DFT results

the study of doping limits (r2SCAN, against HSE06's band edges) gives Li₂HfN₂ [P3̄m1] an n-type pinning energy below the CBM of 0.21 eV, a p-type dopability limit above the valence band edge of 0.40 eV and a max(n-type doping limit below CBM, p-type doping limit above VBM) of 0.40 eV.
r2SCAN gives CaSmAlO₄ [I4mm] (remark: 4f moments left out) a magnetic moment of 0.00 μB per atom.